DFT results

Calculations on Li2AuCl3 in C222 with HSE06 hybrid DFT yield a volume per atom of 23.6 Å³ per atom. Calculations on (N2O4)(Cl2) in P21/c with r²SCAN+D4 yield a crystallographic density Dx of 1.89 g/cc and a decomposition energy (negative if stable) of 22 meV atom⁻¹. With r2SCAN meta-GGA, we obtain for RbBiOF₂ in P4/nmm a volume per atom of 17.4 Å³ per atom. Calculations on intermetallic La₂AgAl₃ in P6/mmm with r2SCAN meta-GGA yield a shear modulus μ of 41 GPa and an E-modulus of 100 GPa. Calculations on BaRu₂O₅Cl₂ in C2 with r2SCAN meta-GGA yield a computed minimum direct energy gap of 0.92 eV. Calculations on intermetallic CaMgSn in Pnma with r2SCAN meta-GGA yield a formation energy from the elements of -0.65 eV atom⁻¹. Calculations on low-temperature phase MnBi in P63/mmc (transition: Curie) with r²SCAN linear response yield a Weiss constant θ from linear-response Jij of 756 K and a magnon band width W_mag (linear-response method) of 171 meV. With r2SCAN meta-GGA, we obtain for the gadolinium cobalt zinc silicide GdCo₄ZnSi₃ in I4mm a largest atom-resolved magnetic moment of 7.07 Bohr magnetons, a magnetization of 0.00 T, an abs((N_↑ − N_↓)/(N_↑ + N_↓)) at EF of 0.0 % and a min(E_non-FM) − EFM of -8.4 meV per magnetic atom. With r2SCAN meta-GGA, we obtain for LiSeO₃F in P1 a volume per atom of 17.8 Å³ per atom. With r2SCAN meta-GGA, we obtain for ZrVSb in P4/nmm a net magnetic moment μ of 0.00 μB/atom. Calculations on C14 HfFe₂ with r2SCAN meta-GGA yield a largest atom-resolved magnetic moment of 2.56 Bohr magnetons, a magnetization of 0.98 T, an abs((N_↑ − N_↓)/(N_↑ + N_↓)) at EF of 15 % and a min(E_non-FM) − EFM of 141 meV per magnetic atom. Measurements on HfFe2 (MgCu2 type, Fd-3m) find a saturation moment per atom of 0.973 μB. With HSEsol, we obtain for LiSrP in P-6m2 a computed bandgap energy of 1.40 eV. Calculations on NaPbTiRuO₆ in Cm with r²SCAN+rVV10 yield a largest atom-resolved magnetic moment of 1.39 Bohr magnetons, a magnetization of 0.00 T and a min(E_non-FM) − EFM of -116.1 meV per magnetic atom. With r2SCAN meta-GGA, we obtain for the scandium boride ScB₄ in P4/mbm a net magnetic moment μ of 0.00 μB/atom. Calculations on Zr₂ON₂ in Fddd with r2SCAN meta-GGA yield a net magnetic moment μ of 0.00 μB/atom. Calculations on intermetallic LuNiAl₂ in Cmcm with r2SCAN meta-GGA yield a computed bandgap energy of 0.00 eV. With r2SCAN meta-GGA, we obtain for the lithium europium antimonide LiEuSb in Pnma a shear modulus μ of 30.5 GPa and an E-modulus of 72 GPa. Calculations on intermetallic YCd₂ in P6/mmm with r2SCAN meta-GGA yield a shear modulus μ of 37 GPa and an E-modulus of 93 GPa. With GGA-PBE, we obtain for Sr₆Sn₂NF in Fm3̄m a volume per atom of 28.9 Å³ per atom. With r2SCAN meta-GGA, we obtain for Al3O3N in Ima2 a volume per atom of 9.1 Å³ per atom. With HSE06 hybrid DFT, we obtain for the potassium thallium bismuth chloride K₂TlBiCl₆ in P2₁/c a computed minimum direct energy gap of 3.67 eV. With r²SCAN+U, we obtain for CoFe₂SiO₆ in R3 a volume per atom of 9.4 Å³ per atom. Calculations on the molybdenum iron cobalt phosphide MoFeCoP in I4̄2m with GGA-PBE yield a formation energy from the elements of -0.35 eV atom⁻¹. With r2SCAN meta-GGA, we obtain for intermetallic CaAu₂Zn in Cmcm a volume per atom of 19.7 Å³ per atom.